DFT results

crystal & space group & case & functional & remark & refractive index n & linear birefringence & measured \\
\hline
orthorhombic InBr & Cmcm & - & RPBE & it relaxed far from the starting structure; of the electrons alone, at long wavelengths & 1.89 & 0.377 & - \\
BaZnP2O7 & P-1 & on the r2SCAN+rVV10 structure & DFT (r2SCAN) & of the electrons alone, at long wavelengths & 1.70 & 0.0421 & - \\
monoclinic B4C & Cm & on the r2SCAN+rVV10 structure & DFT (r2SCAN) & of the electrons alone, at long wavelengths & 2.60 & 0.0395 & B4C (trigonal, R-3m): refractive index 3.231 (at 589 nm) \\
cubic TaYBa2O6 & - & - & r²SCAN0 & of the electrons alone, at long wavelengths & 1.97 & 0.000 & - \\
spinel Cr2CoO4 & - & on the r2SCAN+U structure & r²SCAN+U with independent particles and HSE06's gap, at 589 nm & - & 2.20 & 0.000 & - \\
rocksalt RbF & Fm-3m & - & PBE+D3 & of the electrons alone, at long wavelengths & 1.45 & 0.000 & refractive index 1.398 (NaCl type, at 589 nm, 291 K) \\
cubic ZnTe & F-43m & - & revPBE+D3 & of the electrons alone, at long wavelengths & 2.94 & 0.000 & refractive index 2.7 (n_infinity, electronic long-wavelength limit) \\
tetragonal Ta2ZnO6 & P4_2/mnm & - & hybrid DFT (HSE06) & of the electrons alone, at long wavelengths & 2.16 & 0.0763 & - \\